Computed values

BiLi₂NaO₄ (P2/c) by r²SCAN -> calculated band gap 1.85 eV
Co2Mn2O5(OH)3 (Pm) by r2SCAN+rVV10 -> formation energy -1.54 eV per atom
GdScAl2 (P4/mmm) by r²SCAN -> density 4.93 g/cm³, energy above competing phases 40 meV/atom, cohesive energy 4.24 eV/atom, states at Fermi level 0.30 per eV per atom
Be₃Rh₂Eu (P6/mmm) by PBE -> formation energy -0.42 eV per atom